Relaxed structures from a DFT study of the C vacancy at the Si core of the 30° Shockley partial in SiC (F-43m)

They can include metastable forms and reference structures, such as a clean host or a free molecule. Learned potentials proposed many of the starting structures, and made any amorphous part.

The defect in the dipole's cell (C287Si288, charge +2), relaxed in r2SCAN:
575
Lattice="16.4965 -15.1155 0.7512 15.6266 15.1155 -0.6638 0 0 12.3218" pbc="T T T"
C 9.608 7.225 -0.268
Si 20.339 5.36 -0.174
C 20.323 7.232 -0.176
Si 11.407 7.848 -0.187
Si 22.093 7.869 -0.233
C 11.422 9.746 -0.167
Si 13.273 2.825 -0.088
Si 18.615 2.842 -0.08
C 13.224 4.711 -0.139
C 18.575 4.719 -0.125
Si 15.003 5.339 -0.12
C 14.987 7.225 -0.132
Si 16.767 7.853 -0.13
C 16.771 9.738 -0.106
Si 13.222 10.369 -0.109
Si 18.549 10.365 -0.126
C 18.567 12.248 -0.074
Si 11.671 0.3 0.045
Si 16.948 0.318 0.042
C 16.86 2.2 -0.05
C 13.263 12.261 -0.041
Si 15.066 12.898 -0.022
C 9.978 -0.362 0.117
C 15.191 -0.316 0.058
C 20.612 -0.284 0.08
C 13.511 -2.832 0.17
C 18.893 -2.814 0.184
Si 9.992 -2.251 0.23
Si 20.668 -2.174 0.188
C 22.522 -5.336 0.33
C 6.465 -5.387 0.45
Si 8.256 -4.811 0.363
Si 24.316 -4.724 0.402
C 8.276 -2.992 0.359
C 24.321 -2.73 0.362
Si 4.706 -2.233 0.545
Si 26.166 -2.175 0.649
C 4.732 -0.337 0.657
Si 3.044 0.318 0.741
C 31.67 -0.321 0.839
C 26.221 -0.285 0.918
Si 29.918 0.319 0.887
C 3.233 2.209 0.912
Si 5.056 2.815 0.975
Si 26.515 2.881 1.124
C 5.096 4.71 1.061
C 26.534 4.755 1.16
Si 6.903 5.306 1.194
Si 8.711 7.851 1.249
C 7.368 -0.501 1.259
C 8.786 2.143 1.319
C 24.717 2.333 1.252
C 10.526 4.699 1.332
Si 22.996 5.404 1.278
C 22.985 7.263 1.29
Si 24.533 0.476 1.443
Si 10.566 2.806 1.387
Si 21.259 2.869 1.384
C 15.905 4.713 1.428
C 21.238 4.738 1.361
Si 12.314 5.331 1.384
Si 17.675 5.346 1.415
C 12.304 7.224 1.367
C 17.659 7.226 1.406
Si 14.093 7.851 1.406
Si 19.432 7.857 1.376
C 14.105 9.742 1.431
C 19.431 9.734 1.396
Si 15.893 10.37 1.445
C 14.185 2.196 1.477
C 19.522 2.213 1.467
Si 15.951 2.83 1.476
C 15.93 12.26 1.505
Si 17.719 12.895 1.493
C 12.532 -0.324 1.623
C 17.874 -0.312 1.593
Si 9.002 0.267 1.572
Si 14.285 0.312 1.588
Si 19.621 0.339 1.561
C 14.394 -12.903 1.685
Si 16.183 -12.272 1.667
C 16.229 -10.38 1.728
Si 18.017 -9.756 1.743
Si 16.226 -4.717 1.743
C 16.19 -2.829 1.695
Si 12.615 -2.208 1.709
Si 17.956 -2.197 1.694
Si 12.689 -9.739 1.773
C 12.691 -7.858 1.794
C 18.036 -7.859 1.768
Si 14.467 -7.23 1.765
Si 19.824 -7.244 1.807
C 14.453 -5.345 1.754
C 19.823 -5.334 1.792
Si 10.892 -4.731 1.815
Si 21.611 -4.745 1.848
C 10.861 -2.851 1.781
C 21.599 -2.785 1.795
Si 7.36 -2.302 1.84
C 23.415 -7.892 1.927
Si 9.139 -7.24 1.891
C 9.128 -5.376 1.907
Si 23.41 -2.422 1.898
C 25.22 -5.34 1.978
Si 5.577 -4.759 2.006
C 5.59 -2.89 2.035
Si 27.033 -4.735 2.113
Si 5.796 0.272 2.113
C 27.06 -2.836 2.183
Si 28.884 -2.217 2.256
C 2.182 -0.326 2.274
Si 0.435 0.315 2.321
C 28.989 -0.321 2.395
Si 27.254 0.335 2.465
C 5.988 2.152 2.505
C 27.366 2.223 2.63
Si 25.663 5.39 2.723
Si 7.816 2.738 2.783
Si 23.891 2.966 2.81
C 7.813 4.659 2.771
C 23.875 4.803 2.806
Si 9.608 5.31 2.846
C 9.609 7.222 2.816
Si 22.095 7.875 2.848
C 22.167 2.222 2.922
C 13.221 4.707 2.942
Si 20.339 5.36 2.908
C 14.987 7.224 2.949
C 20.325 7.234 2.905
Si 11.406 7.848 2.895
C 11.419 9.75 2.914
C 11.486 2.183 2.97
C 16.861 2.2 3.028
Si 13.267 2.819 2.995
Si 18.613 2.841 3.001
C 18.576 4.719 2.955
Si 15.002 5.337 2.961
Si 16.768 7.855 2.951
C 16.777 9.742 2.974
Si 13.219 10.37 2.972
Si 18.559 10.37 2.954
C 13.254 12.265 3.04
C 18.599 12.26 3.004
C 15.203 -0.319 3.132
C 20.516 -0.316 3.123
Si 11.588 0.301 3.136
Si 16.951 0.317 3.114
Si 15.056 12.898 3.059
C 17.053 -12.905 3.197
Si 13.525 -12.264 3.242
Si 18.852 -12.278 3.211
C 13.519 -2.839 3.248
Si 15.278 -2.204 3.221
C 9.794 -0.343 3.217
Si 22.181 0.397 3.227
C 13.562 -10.377 3.297
C 18.902 -10.385 3.284
Si 20.699 -9.772 3.342
Si 15.345 -9.749 3.278
C 15.355 -7.861 3.301
Si 11.805 -7.233 3.346
Si 17.136 -7.236 3.305
C 11.79 -5.357 3.34
C 17.127 -5.345 3.293
Si 13.556 -4.722 3.295
Si 18.904 -4.722 3.318
C 18.871 -2.829 3.261
Si 9.947 -2.219 3.314
Si 20.637 -2.205 3.305
C 10.033 -7.866 3.404
C 20.72 -7.87 3.361
Si 22.515 -7.264 3.443
C 22.524 -5.344 3.416
C 6.457 -5.371 3.531
Si 8.22 -4.732 3.45
Si 24.327 -4.747 3.502
C 8.182 -2.816 3.451
C 24.345 -2.792 3.472
Si 4.767 -2.241 3.621
Si 26.197 -2.197 3.73
C 4.944 -0.349 3.713
Si 3.143 0.302 3.804
C 31.636 -0.322 3.92
Si 24.711 0.5 3.92
C 26.353 -0.315 3.992
Si 29.887 0.321 3.971
C 3.257 2.197 3.986
Si 5.071 2.804 4.048
C 5.102 4.705 4.134
Si 26.53 2.897 4.203
C 26.542 4.763 4.241
C 24.764 2.307 4.307
Si 6.905 5.306 4.272
Si 8.711 7.85 4.334
C 8.752 2.124 4.419
C 10.519 4.689 4.416
C 21.237 4.729 4.436
Si 22.995 5.398 4.367
C 12.302 7.221 4.448
C 22.983 7.258 4.37
C 19.511 2.205 4.548
Si 10.553 2.791 4.476
Si 21.251 2.859 4.502
C 15.905 4.711 4.508
Si 12.311 5.326 4.466
Si 17.675 5.344 4.496
C 17.658 7.224 4.486
Si 14.092 7.85 4.485
Si 19.431 7.854 4.457
C 14.104 9.741 4.509
C 19.428 9.73 4.48
Si 15.893 10.37 4.523
C 23.179 -0.299 4.642
Si 14.288 0.31 4.649
C 14.187 2.195 4.554
Si 15.952 2.828 4.556
C 15.931 12.26 4.578
Si 17.721 12.897 4.564
Si 16.175 -12.271 4.747
C 12.539 -0.328 4.67
C 17.847 -0.32 4.673
Si 19.582 0.33 4.673
C 14.383 -12.903 4.764
C 16.224 -10.382 4.809
Si 18.012 -9.755 4.823
C 18.03 -7.863 4.848
Si 14.466 -7.231 4.847
C 14.449 -5.347 4.837
Si 16.221 -4.721 4.826
C 10.861 -2.857 4.836
C 16.179 -2.834 4.777
Si 12.614 -2.213 4.776
Si 17.942 -2.207 4.779
Si 8.931 0.26 4.825
Si 12.691 -9.735 4.855
C 12.691 -7.857 4.876
Si 19.818 -7.245 4.889
C 19.816 -5.347 4.872
Si 10.892 -4.736 4.882
Si 21.6 -4.725 4.932
C 21.574 -2.822 4.869
Si 23.353 -2.174 4.928
C 23.417 -7.895 5.007
Si 9.138 -7.246 4.953
C 9.128 -5.382 4.951
C 25.225 -5.347 5.068
Si 5.574 -4.765 5.098
C 5.577 -2.899 5.148
Si 7.338 -2.295 5.101
Si 27.031 -4.734 5.202
C 27.058 -2.833 5.279
Si 28.878 -2.21 5.345
C 2.193 -0.323 5.316
Si 0.441 0.316 5.375
Si 5.719 0.289 5.366
C 28.975 -0.314 5.497
Si 27.223 0.346 5.58
C 5.955 2.176 5.604
C 7.341 -0.489 5.682
C 27.363 2.231 5.716
Si 25.658 5.39 5.804
Si 7.797 2.753 5.875
Si 23.891 2.902 5.88
C 7.807 4.668 5.854
C 23.881 4.77 5.877
Si 9.605 5.313 5.929
C 9.609 7.223 5.898
Si 22.093 7.865 5.928
C 11.503 2.184 6.049
C 22.156 2.219 6.014
C 13.224 4.71 6.022
C 18.574 4.715 6.036
Si 15.003 5.338 6.041
Si 20.338 5.353 5.992
C 14.987 7.225 6.029
C 20.323 7.226 5.983
Si 11.406 7.849 5.976
Si 16.766 7.853 6.031
C 11.423 9.747 5.995
Si 18.548 10.365 6.034
C 16.856 2.196 6.111
Si 13.274 2.824 6.074
Si 18.611 2.837 6.089
C 16.77 9.738 6.055
Si 13.221 10.37 6.052
C 18.567 12.249 6.086
C 13.264 12.263 6.118
Si 15.066 12.899 6.137
C 15.183 -0.32 6.216
C 20.498 -0.31 6.202
Si 11.672 0.299 6.206
Si 16.937 0.313 6.203
Si 22.237 0.343 6.154
C 17.055 -12.905 6.269
Si 13.522 -12.264 6.326
Si 18.856 -12.279 6.285
C 13.507 -2.836 6.329
C 18.859 -2.834 6.34
Si 15.268 -2.206 6.303
C 9.979 -0.363 6.278
C 13.562 -10.377 6.379
C 18.903 -10.387 6.358
Si 15.344 -9.75 6.359
Si 20.701 -9.775 6.418
C 15.355 -7.862 6.382
C 20.721 -7.873 6.44
Si 11.8 -7.23 6.428
Si 17.135 -7.238 6.385
C 11.78 -5.351 6.421
C 17.124 -5.348 6.373
Si 13.55 -4.72 6.376
Si 18.9 -4.725 6.395
Si 9.992 -2.252 6.391
Si 20.625 -2.198 6.365
C 10.024 -7.854 6.485
Si 22.515 -7.255 6.521
C 22.521 -5.341 6.492
Si 8.255 -4.813 6.524
C 8.276 -2.994 6.52
C 24.321 -2.769 6.514
C 6.465 -5.39 6.61
Si 24.315 -4.698 6.568
Si 4.705 -2.233 6.706
Si 26.153 -2.175 6.815
C 4.731 -0.337 6.817
Si 3.043 0.318 6.901
C 31.67 -0.321 6.994
Si 29.917 0.32 7.043
C 26.292 -0.286 7.095
C 3.232 2.209 7.073
Si 5.056 2.816 7.136
C 5.096 4.711 7.222
Si 26.522 2.901 7.286
C 26.544 4.768 7.322
C 7.368 -0.501 7.42
C 24.748 2.348 7.402
Si 6.903 5.311 7.356
Si 22.997 5.393 7.438
C 22.986 7.256 7.448
Si 8.708 7.864 7.411
C 8.787 2.143 7.481
Si 10.567 2.806 7.55
C 10.526 4.699 7.495
C 21.237 4.732 7.52
Si 12.315 5.332 7.546
C 12.304 7.225 7.529
Si 19.432 7.857 7.535
C 14.185 2.195 7.639
C 19.518 2.206 7.63
Si 15.951 2.827 7.64
Si 21.266 2.856 7.562
C 15.905 4.711 7.589
Si 17.675 5.345 7.577
C 17.658 7.225 7.566
Si 14.093 7.852 7.567
C 14.104 9.743 7.592
C 19.431 9.734 7.555
Si 15.892 10.371 7.606
C 23.092 -0.315 7.668
Si 9.003 0.267 7.734
Si 19.594 0.324 7.732
Si 24.731 0.534 7.742
C 15.929 12.261 7.666
Si 17.718 12.896 7.654
C 14.392 -12.902 7.843
Si 16.181 -12.272 7.826
C 12.534 -0.325 7.785
C 17.85 -0.319 7.758
Si 14.287 0.31 7.752
C 16.227 -10.382 7.889
Si 18.015 -9.758 7.903
Si 12.691 -9.733 7.935
C 18.031 -7.865 7.928
Si 14.466 -7.231 7.926
C 14.449 -5.347 7.915
Si 16.221 -4.721 7.904
C 10.861 -2.852 7.943
C 16.178 -2.834 7.856
C 21.56 -2.827 7.941
Si 12.615 -2.21 7.871
Si 17.942 -2.205 7.857
C 12.692 -7.855 7.955
Si 19.818 -7.245 7.967
C 19.813 -5.349 7.95
Si 10.891 -4.732 7.976
Si 21.596 -4.721 8.002
Si 7.36 -2.302 8
Si 23.334 -2.166 7.967
C 23.416 -7.89 8.088
Si 9.139 -7.243 8.052
C 9.128 -5.378 8.067
C 25.22 -5.334 8.137
Si 5.577 -4.76 8.165
C 5.59 -2.89 8.195
Si 27.028 -4.73 8.275
C 27.063 -2.834 8.346
Si 5.795 0.272 8.274
Si 28.885 -2.216 8.418
C 2.181 -0.325 8.434
Si 0.434 0.316 8.481
C 29.025 -0.322 8.563
Si 27.301 0.329 8.645
C 5.987 2.152 8.666
C 27.373 2.227 8.794
Si 7.816 2.739 8.944
C 7.813 4.661 8.932
Si 25.665 5.394 8.885
Si 23.893 2.96 8.973
C 23.879 4.806 8.967
Si 9.607 5.314 9.008
C 9.608 7.228 8.976
Si 22.096 7.875 9.006
C 11.486 2.183 9.132
C 22.167 2.232 9.097
C 13.221 4.707 9.103
C 18.577 4.719 9.116
Si 15.002 5.337 9.122
Si 20.34 5.364 9.066
C 14.988 7.225 9.109
C 20.325 7.238 9.062
Si 11.405 7.851 9.056
Si 16.769 7.855 9.111
C 16.777 9.742 9.135
C 11.419 9.75 9.076
Si 13.218 10.371 9.134
Si 18.559 10.37 9.114
Si 22.225 0.346 9.202
C 16.863 2.2 9.192
Si 13.267 2.819 9.157
Si 18.617 2.839 9.163
C 13.255 12.264 9.204
C 18.598 12.26 9.165
Si 15.056 12.898 9.221
C 15.207 -0.319 9.302
C 20.501 -0.308 9.297
Si 11.589 0.301 9.299
Si 16.958 0.317 9.286
C 17.052 -12.904 9.357
Si 13.528 -12.262 9.404
Si 18.852 -12.277 9.371
C 18.902 -10.384 9.444
Si 15.347 -9.748 9.439
C 13.52 -2.838 9.411
C 18.862 -2.831 9.421
Si 15.28 -2.204 9.386
Si 20.63 -2.196 9.436
C 9.795 -0.343 9.379
C 13.566 -10.374 9.459
Si 20.7 -9.768 9.502
C 15.356 -7.86 9.462
C 20.721 -7.867 9.521
Si 11.806 -7.23 9.508
Si 17.136 -7.235 9.464
C 11.791 -5.354 9.501
C 17.125 -5.346 9.453
Si 13.557 -4.72 9.457
Si 18.903 -4.722 9.472
Si 9.948 -2.218 9.475
C 10.035 -7.861 9.566
Si 22.515 -7.248 9.598
C 22.524 -5.332 9.57
Si 8.221 -4.731 9.611
Si 24.316 -4.684 9.636
C 8.182 -2.816 9.612
C 24.333 -2.75 9.589
C 6.458 -5.37 9.69
Si 4.767 -2.241 9.782
Si 26.184 -2.186 9.886
C 4.943 -0.348 9.874
Si 3.142 0.303 9.965
C 31.645 -0.322 10.087
Si 29.9 0.32 10.14
Si 24.793 0.541 10.099
C 3.256 2.198 10.147
C 26.422 -0.318 10.182
Si 5.071 2.806 10.208
C 5.103 4.707 10.294
Si 26.541 2.913 10.37
C 26.553 4.777 10.404
Si 6.905 5.309 10.431
C 24.782 2.352 10.493
Si 22.995 5.409 10.522
C 22.985 7.267 10.53
Si 8.708 7.861 10.49
C 8.752 2.125 10.58
Si 10.553 2.792 10.636
Si 21.261 2.881 10.621
C 10.519 4.69 10.576
C 21.235 4.75 10.596
Si 12.311 5.327 10.626
C 12.302 7.221 10.608
C 17.658 7.226 10.647
Si 14.093 7.849 10.646
Si 19.432 7.856 10.617
C 19.429 9.732 10.641
C 14.188 2.196 10.716
C 19.523 2.215 10.711
Si 15.953 2.829 10.718
C 15.906 4.712 10.669
Si 17.677 5.345 10.656
C 14.105 9.741 10.67
Si 15.894 10.37 10.684
C 15.932 12.26 10.741
Si 17.721 12.896 10.726
C 12.541 -0.327 10.833
C 23.227 -0.267 10.753
Si 14.29 0.311 10.814
Si 19.627 0.338 10.82
C 14.387 -12.902 10.928
Si 16.177 -12.27 10.909
C 16.189 -2.828 10.942
Si 12.616 -2.211 10.938
Si 17.956 -2.198 10.94
C 17.876 -0.312 10.855
C 16.226 -10.379 10.97
Si 18.015 -9.753 10.984
Si 12.698 -9.728 11.016
C 12.696 -7.85 11.038
C 18.033 -7.859 11.009
Si 14.47 -7.227 11.008
Si 19.821 -7.239 11.046
C 14.455 -5.342 10.999
C 19.821 -5.34 11.031
Si 10.894 -4.733 11.043
Si 16.227 -4.716 10.986
C 10.862 -2.855 10.998
C 21.585 -2.808 11.017
Si 23.357 -2.136 11.036
Si 8.931 0.26 10.985
Si 9.14 -7.24 11.113
C 9.13 -5.378 11.113
Si 21.605 -4.711 11.076
C 23.416 -7.889 11.165
C 25.219 -5.326 11.215
Si 5.574 -4.764 11.258
C 5.577 -2.899 11.308
Si 7.338 -2.295 11.262
Si 27.03 -4.73 11.36
C 27.055 -2.835 11.44
Si 28.878 -2.21 11.507
C 2.195 -0.323 11.48
Si 0.444 0.316 11.54
Si 5.719 0.289 11.527
C 28.988 -0.316 11.674
Si 27.235 0.341 11.74
C 7.341 -0.488 11.842
C 5.955 2.176 11.765
C 27.368 2.228 11.882
Si 7.797 2.753 12.035
Si 23.903 2.951 12.034
C 7.807 4.668 12.013
C 23.886 4.803 12.042
Si 25.664 5.403 11.963
Si 9.605 5.313 12.087
Si 22.346 0.456 12.223
C 11.503 2.185 12.209
C 22.165 2.291 12.155
C 17.057 -12.904 12.432
Si 18.857 -12.278 12.446
Si 13.526 -12.264 12.49
C 13.565 -10.376 12.541
C 18.905 -10.385 12.519
Si 15.347 -9.747 12.52
C 15.36 -7.858 12.543
Si 17.141 -7.231 12.545
C 17.135 -5.338 12.535
Si 13.553 -4.717 12.537
Si 15.274 -2.201 12.465
Si 20.702 -9.774 12.579
C 20.722 -7.869 12.6
C 10.029 -7.845 12.647
Si 11.803 -7.224 12.588
C 11.783 -5.346 12.583
Si 18.914 -4.711 12.55
Si 22.515 -7.26 12.679
